DFT results

hydrogenated amorphous silicon nitride (a-SiN:H, 20 at.% H, Si44N62H26 supercell), reaction Si-N + CH3OH → Si-OCH3 + H-N of one molecule with one Si-N bond, at one 1.76 Å bond picked as typical, with the attacked Si bonded to 4 N, and the leaving N to 3 Si at angles of 120° and 122° to the bond
functional: r2SCAN+rVV10
remark: the glass is a bond-switching model; the attacked bond doesn't fully break; includes a lasting rearrangement of the glass
zero-point correction to the reaction energy (from the free gas and the empty glass): 0.14 eV

oxidation of the Si–H bond in Si(OH)F2-H by peracetic acid in aqueous solution, 3 further explicit waters, etchant at 1 mol/L, multistep oxidation
functional: r2SCAN-D4/SMD//B3LYP-D4
remark: this method missed its lab check
Gibbs energy of the reactant complex relative to the separated reactants (25 °C): 18.0 kJ/mol
Gibbs energy of the first transition state relative to the separated reactants (Si-O forms and H transfer, 25 °C): 24.5 kJ/mol
Gibbs energy of the first intermediate relative to the separated reactants (adduct, 25 °C): 22.7 kJ/mol
Gibbs energy of the second intermediate relative to the separated reactants (adduct, 25 °C): 25.0 kJ/mol
Gibbs energy of the third transition state relative to the separated reactants (Si-O forms, 25 °C): 47.8 kJ/mol
Gibbs energy of the third intermediate relative to the separated reactants (adduct, 25 °C): 16.4 kJ/mol

cobalt–strontium neutral-atom pair in isolation, lowest electronic state found, relative to the separate atoms
functional: scalar-relativistic ωB97M-V
remark: not checked against measurements
interaction energy (1.2 Å apart): 38.71 eV
interaction energy (1.3 Å apart): 23.68 eV
interaction energy (1.4 Å apart): 14.43 eV
interaction energy (1.5 Å apart): 8.857 eV
interaction energy (1.6 Å apart): 5.634 eV
interaction energy (1.8 Å apart): 2.639 eV

polar orthorhombic (Pca21) Hf0.5Zr0.5O2 with Sn on 18.8% of the cation sites, stress-free, one quasi-random Hf13Zr13Sn6O64 cell, uniform polarization reversal with the polar and spacer layers swapping roles
functional: LDA
remark: not checked against measurements
switching barrier: 71.1 meV per formula unit
energy of the reversed state relative to the start, with the dopants left in place: -1.7 meV per formula unit
spontaneous polarization (half the charge switched along c): 51.0 μC/cm²

Mo (110), bare, H2O adsorbed on a full inhibitor layer of aniline (bound by aniline → C6H6N* + ½ H2; 2.6 per nm²), 1.54 nm² cell
functional: RPBE//r2SCAN+rVV10
remark: r2SCAN+rVV10 missed its lab check on layers' densities and losses
molecular adsorption energy (negative if bound): -0.01 eV

zinc(II) oxide [P63mc], wurtzite structure, in shear on (10-11) along [-12-10], other stresses relaxed
functional: PBEsol
true shear stress (at 31.5% shear strain): 6.34 GPa

platinum [Fm-3m], silver replacing platinum at the intrinsic stacking fault on the (111) plane
functional: r²SCAN
remark: this method missed its lab check
change in the fault energy per 1% of sites (estimated for a dilute random solution): -5.0 mJ/m²

an O vacancy near the interface of SiO2 on the polar faces of GaN, 2.7 Å into the amorphous SiO2 from interface 2, the N face, (000-1), of GaN against SiO2, at a site bonded to 2 Si
functional: TASK
remark: one site in one model; a metastable level in HSE06; the same calculation in HSE06 missed its lab check
transition level above valence band of GaN (+1/0): 2.09 eV

W (110), bare, reaction PhCOOH → C7H5O2* + H* (by C-H scission; PhCOOH = benzoic acid), 1.13 nm² cell, gas at 10 Pa
functional: transition-state theory on rev-vdW-DF2//r2SCAN+rVV10
remark: this method missed its lab check on sticking probabilities; assumes that the H is carried off; with estimated vibrations
log10 of the net rate per site in s⁻¹, ignoring competing reactions (150 °C): 3.6
log10 of the net rate per site in s⁻¹, ignoring competing reactions (250 °C): 4.3
log10 of the net rate per site in s⁻¹, ignoring competing reactions (350 °C): 4.3
log10 of the net rate per site in s⁻¹, ignoring competing reactions (450 °C): 4.2

Al(C2H5)3F* + RuF4* → Al(C2H5)2F* + Ru(C2H5)F4* on RuAl(100) (Al termination)
functional: optB88-vdW//rev-vdW-DF2
remark: this method puts whole depositions too far uphill
reaction energy (each species adsorbed separately): -0.10 eV

the gas-phase dissociative electron attachment e⁻ + GaMeBr → GaBr + CH3⁻
functional: ωB97M-V//ωB97X-D3(BJ)
remark: not checked against measurements
thermochemical threshold energy at 0 K: 0.79 eV

a-In–Ga–Zn–O with cation ratio In:Ga:Zn = 1:1:2, O atom (bonded to 1 In, 1 Ga and 1 Zn; 2.81 Å from the defect) at interstitial H (charge +1; as a hydroxyl; nearest metals Zn at 2.5 Å, Zn at 2.6 Å, In at 2.8 Å, Zn at 2.8 Å and Zn at 2.9 Å)
functional: r²SCAN
remark: not checked against measurements; a learned potential made the glass; without the cell's charged background, about 0.2 eV higher per unit of positive charge; with the core hole its sign may differ
initial-state O 1s binding-energy shift (relative to its element's mean in the defect-free film): -0.30 eV
initial-state O 1s binding-energy shift (relative to the same atom without the defect): -0.04 eV

La2Si2O7 glass, reaction La-O + H2O → La-OH + H-O of one molecule with one La-O bond, mean over 3 typical bonds
functional: r2SCAN on r2SCAN+rVV10 geometries
remark: barely checked against measurements; a learned potential made the glass; probably about 0.2 eV too low, to judge by coupled cluster on molecules; the search is unsure in glasses with a metal; many such bonds gave no path; at some sites the attacked bond doesn't fully break; at some sites a higher saddle may lie on the way
transition-state energy (relative to the free gas and the empty glass): 0.47 eV

the aqueous cleavage of the Si-Si bond of SiH-Si across the dimer of a nine-atom cage cut from Si(100) and capped with H (a cluster model of silicon) by OH⁻, 3 further explicit waters, etchant at 1 mol/L, associative path
functional: B3LYP-D4/C-PCM
remark: this method missed its lab check
Gibbs energy rise at 25 °C (between the two points that set ωB97M-V's barrier): 60.4 kJ/mol

F on O's site in amorphous In-Ga-Zn oxide (In:Ga:Zn = 1:2:1), at an O site originally bonded to Zn at 1.87 Å, Zn at 1.91 Å, In at 1.99 Å
functional: DD-PBE0
remark: a learned potential made the glass; not checked against measurements; one site in one model
reaction energy of filling the O vacancy (negative if favourable) (from ½F2, charge 0 when empty and +1 when filled, Fermi level at the conduction band minimum): -3.23 eV
reaction energy of filling the O vacancy (negative if favourable) (from ½F2, charge +2 when empty and +1 when filled, Fermi level at the conduction band minimum): -5.25 eV

Zr3Cu4Si6 [I4/mmm], r2SCAN structure
functional: PBEsol
product ρλ of resistivity and mean free path (constant mean free path, along a): 18.9 ×10⁻¹⁶ Ω m²
product ρλ of resistivity and mean free path (constant mean free path, along c): 52.3 ×10⁻¹⁶ Ω m²
product ρλ of resistivity and mean free path (constant mean free path, from the conductivity's mean over directions): 24.1 ×10⁻¹⁶ Ω m²

the reaction AlF* + H* → Al* + HF* on Al-terminated Al3Ti(110)
functional: optB88-vdW//rev-vdW-DF2
remark: the same calculation in rev-vdW-DF2 missed its lab check; a lower path, on which other bonds change too, may exist
activation barrier from the separately adsorbed reactants: 2.17 eV

dissociative electron ionisation of an isolated HfCl(OH)2 molecule into Hf(OH)2⁺, atomic chlorine and 2 outgoing electrons
functional: r2SCAN-D4//ωB97X-D3(BJ)
remark: not checked against measurements
thermochemical threshold energy at 0 K: 11.76 eV

wurtzite AlN with Be on 6.25% of the cation sites and compensating vacancies on 2.08% of the N sites, stress-free, one quasi-random Al45Be3N47 cell, uniform polarization reversal through the layered hexagonal structure
functional: LDA
remark: the same calculation in r2SCAN+rVV10 missed its lab check; real films switch at far lower fields
intrinsic coercive field from the path's steepest slope (forward): 24.4 MV/cm
intrinsic coercive field from the path's steepest slope (backward): 24.2 MV/cm

regular Hf-O bond near the a-HfO2/a-InGaZnO4 interface, 2.3 Å into the amorphous HfO2 from interface 1, total charge 0, reaction: Hf-O + H2 → Hf-H + H-O
functional: HISS
remark: one path at one site in one model; not checked against measurements
forward barrier: 0.45 eV
reverse barrier: 0.52 eV
reaction energy (final less initial state): -0.07 eV

TiSi2(001) (Strukturbericht C54, clean surface), Ru atom (bonded to 6 C, and to 2 Si and 2 Ti of the surface) of intact adsorbed RuCp2, coverage 0.64 per nm²
functional: RPBE ΔSCF on r2SCAN+rVV10 geometries
remark: not checked against measurements; the thin slab distorts; the surface is metastable, as it has a lower form; partly dissociated, with a bond stretched by over 18%; less sure for a transition metal in a compound
core-level Ru 3d5/2 binding-energy shift (relative to Ru bonded to 10 C in gaseous RuCp2, after adding the adsorbate-free surface's work function): -1.91 eV

decomposition of surface-bound CCCHO to surface-bound CHCC and oxygen adatom on Cu(111)
functional: RPBE//rev-vdW-DF2
activation barrier from the adsorbed reactant: 1.86 eV

aqueous equilibrium [Zr(OH)2(H2O)6]²⁺ + NO3⁻ + H⁺ ⇌ [Zr(NO3)(OH)(H2O)5]²⁺ + 2 H2O, ligand, in any protonation state: nitrate
functional: r2SCAN-D4/SMD//B3LYP-D4 with no outer waters and a literature proton hydration energy
remark: not checked against measurements, and ωB97M-V/SMD's mean absolute error on binding constants is 8.1 log units
log10 of the equilibrium constant at 25 °C: 3.5

hydroxylated monoclinic ZrO2(-111) facet bearing 4.5 bridging OH groups per square nanometer, reaction O-H* + RuCp2 → O-Ru(C5H5)* + CpH (RuCp2 = bis(cyclopentadienyl)ruthenium), 1.33 nm² cell, gas at 10 Pa
functional: transition-state theory on rev-vdW-DF2//r2SCAN+rVV10
remark: this method missed its lab check on sticking probabilities; an upper limit
log10 of the net rate per site in s⁻¹, ignoring competing reactions (150 °C): -14.7
log10 of the net rate per site in s⁻¹, ignoring competing reactions (250 °C): -12.0
log10 of the net rate per site in s⁻¹, ignoring competing reactions (350 °C): -10.1
log10 of the net rate per site in s⁻¹, ignoring competing reactions (450 °C): -8.8